DFT results

r2SCAN run on CaO₆SrZr₂ (P4/mmm) finished: ΔHf = -3.47 eV per atom
HSE06@PBE run on YLuAl2O6 (I-42m) finished: calculated Eg^dir = 5.654 eV
rev-vdW-DF2 run on CrTe₄V (P-6m2) finished: volume per atom = 24.3 Å³/atom
LAK run on CrN₂Ta (P4/mmm) finished: calculated VBM–CBM gap = 0.00 eV
PBE run on GeO₈Zr₃ (I-42m), +1.6% biaxial (001) strain at constant perpendicular cell length finished: strain energy = 8.650 meV atom⁻¹, average in-plane stress (tensile positive) = 7.923 GPa
PET-OMat-S (machine-learned potential) run on AsBa₂S₆Sb (Fm-3m) finished: incompressibility = 57 GPa
PBE+U run on Ba₂Co₃KO₆ (Fmm2) finished: ΔHf = -1.87 eV per atom
PET-OMat-S (machine-learned potential) run on Cd₃Mg₂S₄Te (I-4m2) (remark: without LO-TO splitting) finished: highest optical phonon frequency at Γ = 351 cm⁻¹
PBE run on SnSiC2 (P63mc), +4.5% shear strain between [1-100] and [0001] finished: mh* (harmonic average over directions) = 0.471 mₑ, strain energy = 7.782 meV atom⁻¹, shearing stress = 4.123 GPa
r2SCAN+rVV10 run on Cu₃TaSe₄ (copper tantalum selenide) (P-43m) finished: volume per atom = 22.1 Å³/atom
PBE run on CoLa₂PdSi₄ (Amm2) finished: calculated VBM–CBM gap = 0.00 eV
PBEsol run on AsNi₂O₆Sb (R3m), at the lattice parameters of AsMn₂SbO₆ (remark: doubtful) finished: electronic density of states near the Fermi level (within about 0.2 eV) = 0.249 states/eV per atom, spin polarisation in the vicinity of the Fermi level = -75.14 %